First-principles data

Within r2SCAN+rVV10 + transition-state theory with a kT/h prefactor, a regular Si-O bond near the interface of SiO2 on the polar faces of 4H-SiC (model 3) (0.2 Å into the amorphous SiO2 from interface 1, the Si face, (0001), of 4H-SiC against SiO2, total charge 0, reaction: Si-O + HF → Si-F + H-O) (remark: one path at one site in one model; not checked against measurements) is found to have a common logarithm of the forward rate coefficient in s⁻¹, with zero-point correction, at 125 °C of 3.4, a common logarithm of the forward rate coefficient in s⁻¹, with zero-point correction, at 400 °C of 7.5, a base-10 logarithm of the reverse rate constant (s⁻¹) including zero-point energy at 125 °C of -6.8 and a base-10 logarithm of the reverse rate constant (s⁻¹) including zero-point energy at 400 °C of 1.5.
Within r2SCAN+rVV10 + transition-state theory with a kT/h prefactor, a Si dangling bond (backed by two Si and one Ge, a centre of the Pb family) near the interface of SiO2 layer on Si0.75Ge0.25(001) strained to match silicon in-plane (0.9 Å into the Si0.75Ge0.25 from interface 1, total charge 0, reaction: Si-H + H2S → Si-SH + H2) (remark: one path at one site in one model; the reactants have a lower arrangement; not checked against measurements) is found to have a common logarithm of the forward rate coefficient in s⁻¹, with zero-point correction, at 125 °C of -0.3 and a common logarithm of the forward rate coefficient in s⁻¹, with zero-point correction, at 400 °C of 5.3.
Within r2SCAN + transition-state theory with a kT/h prefactor, V_O near the interface of orthorhombic HfO2 with its (100) face on amorphous SiO2 (3.0 Å into the orthorhombic HfO2 from interface 1, total charge +1, reaction: H in the O vacancy → the vacancy + H on a nearby anion) (remark: one path at one site in one model; not checked against measurements) is found to have a common logarithm of the forward rate coefficient in s⁻¹, with zero-point correction, at 125 °C of -26.6, a common logarithm of the forward rate coefficient in s⁻¹, with zero-point correction, at 400 °C of -10.2, a base-10 logarithm of the reverse rate constant (s⁻¹) including zero-point energy at 125 °C of -0.3 and a base-10 logarithm of the reverse rate constant (s⁻¹) including zero-point energy at 400 °C of 5.3.
Within HISS + transition-state theory with a kT/h prefactor, an ordinary N atom close to the interface between Si3N4 and the underlying Si(001) (0.1 Å into the Si from interface 1, total charge +1, reaction: H in a bond of the channel → H on the interface's N) (remark: one path at one site in one model; not checked against measurements) is found to have a common logarithm of the forward rate coefficient in s⁻¹, with zero-point correction, at 125 °C of -2.7 and a common logarithm of the forward rate coefficient in s⁻¹, with zero-point correction, at 400 °C of 3.9.
a near-interface Ge dangling bond with three Ge back-bonds at SiO2/Ge(001) (1.1 Å into the Ge from interface 2, total charge +1, reaction: Ge-H + H in a bond of the channel → bare Ge + H2) was studied in HISS + transition-state theory with a kT/h prefactor (remark: one path at one site in one model; not checked against measurements), where its common logarithm of the forward rate coefficient in s⁻¹, with zero-point correction, at 125 °C equals 0.4 and its common logarithm of the forward rate coefficient in s⁻¹, with zero-point correction, at 400 °C equals 5.7.
Within HSE06 + transition-state theory with a kT/h prefactor, a Si dangling bond (backed by three O) near the interface of SiO2 on Si(001) (3.1 Å into the amorphous SiO2 from interface 1, total charge 0, reaction: Si• + HF → Si-F + H) (remark: one path at one site in one model; not checked against measurements) is found to have a common logarithm of the forward rate coefficient in s⁻¹, with zero-point correction, at 125 °C of 3.1 and a common logarithm of the forward rate coefficient in s⁻¹, with zero-point correction, at 400 °C of 7.4.
Within HSE06 + transition-state theory with a kT/h prefactor, a near-interface Ge dangling bond with three Ge back-bonds at HfO2/Ge(001) (0.7 Å into the Ge from interface 2, the lower (001) face of Ge against HfO2, total charge -1, reaction: Ge-H + H in a bond of the channel → bare Ge + H2) (remark: one path at one site in one model; the bonds that change differ from those named; not checked against measurements) is found to have a common logarithm of the forward rate coefficient in s⁻¹, with zero-point correction, at 125 °C of 4.0, a common logarithm of the forward rate coefficient in s⁻¹, with zero-point correction, at 400 °C of 7.9, a base-10 logarithm of the reverse rate constant (s⁻¹) including zero-point energy at 125 °C of -6.6 and a base-10 logarithm of the reverse rate constant (s⁻¹) including zero-point energy at 400 °C of 1.6.
a near-interface Si dangling bond with three Si back-bonds at HfO2/Si(001) (0.7 Å into the Si from interface 2, the lower (001) face of Si against HfO2, total charge -1, reaction: Si-H → H in one of that atom's back bonds) was studied in HISS + transition-state theory with a kT/h prefactor (remark: one path at one site in one model; a carrier stays in the bands, so the reacting atoms have another charge; the same calculation in HSE06 missed its lab check), where its common logarithm of the forward rate coefficient in s⁻¹, with zero-point correction, at 125 °C equals -7.4, its common logarithm of the forward rate coefficient in s⁻¹, with zero-point correction, at 400 °C equals 1.1, its base-10 logarithm of the reverse rate constant (s⁻¹) including zero-point energy at 125 °C equals 4.9 and its base-10 logarithm of the reverse rate constant (s⁻¹) including zero-point energy at 400 °C equals 8.4.
an intact Al–O bond near the interface of amorphous Al2O3 on a SnO(001) substrate (1.5 Å into the amorphous Al2O3 from interface 1, total charge 0, reaction: Al-O + H2 → Al-H + H-O) was studied in HISS + transition-state theory with a kT/h prefactor (remark: one path at one site in one model; not checked against measurements), where its common logarithm of the forward rate coefficient in s⁻¹, with zero-point correction, at 125 °C equals 7.0, its common logarithm of the forward rate coefficient in s⁻¹, with zero-point correction, at 400 °C equals 9.6, its base-10 logarithm of the reverse rate constant (s⁻¹) including zero-point energy at 125 °C equals 5.8 and its base-10 logarithm of the reverse rate constant (s⁻¹) including zero-point energy at 400 °C equals 9.0.
a regular arsenic-arsenic bond near the interface of Al2O3 with the arsenic-terminated (001) face of In0.5Ga0.5As (1.2 Å into the In0.5Ga0.5As from interface 1, the upper As-terminated (001) face of In0.5Ga0.5As against Al2O3, total charge 0, reaction: among the atoms of As-As + HCl, a step that breaks As-As and As-H and forms As-As and As-H) was studied in RPBE + transition-state theory with a kT/h prefactor (remark: one path at one site in one model; a more direct path may be much lower; not checked against measurements), where its common logarithm of the forward rate coefficient in s⁻¹, with zero-point correction, at 125 °C equals -4.8, its common logarithm of the forward rate coefficient in s⁻¹, with zero-point correction, at 400 °C equals 2.7, its base-10 logarithm of the reverse rate constant (s⁻¹) including zero-point energy at 125 °C equals -14.0 and its base-10 logarithm of the reverse rate constant (s⁻¹) including zero-point energy at 400 °C equals -2.8.
Within HISS + transition-state theory with a kT/h prefactor, O vacancy near the amorphous Hf0.5Zr0.5O2/amorphous SiO2 interface (0.3 Å into the amorphous Hf0.5Zr0.5O2 from interface 1, total charge +2, reaction: H in the O vacancy + H on a nearby anion → the vacancy + H2) (remark: one path at one site in one model; may include a change elsewhere in the stack; not checked against measurements) is found to have a common logarithm of the forward rate coefficient in s⁻¹, with zero-point correction, at 125 °C of -13.5, a common logarithm of the forward rate coefficient in s⁻¹, with zero-point correction, at 400 °C of -2.5, a base-10 logarithm of the reverse rate constant (s⁻¹) including zero-point energy at 125 °C of -9.4 and a base-10 logarithm of the reverse rate constant (s⁻¹) including zero-point energy at 400 °C of 0.0.
a regular Si-O bond near the interface of SiO2 on GaN(1-100) (1.3 Å into the amorphous SiO2 from interface 1, total charge 0, reaction: among the atoms of Si-O + a free H atom, a step that forms O-H) was studied in r2SCAN + transition-state theory with a kT/h prefactor (remark: one path at one site in one model; a more direct path may be much lower; not checked against measurements), where its common logarithm of the forward rate coefficient in s⁻¹, with zero-point correction, at 125 °C equals 1.2 and its common logarithm of the forward rate coefficient in s⁻¹, with zero-point correction, at 400 °C equals 6.2.